Simulation summary

Formula, Space group, Functional, Result
Ni7Rh2Cu, "P-1, No. 2", r2SCAN, heat of formation 0.02 eV atom⁻¹
LiSbS2, "R-3, No. 148", r2SCAN, m_e* in the ab plane 0.79 m_0; electron effective mass along the c axis 1.4 m_0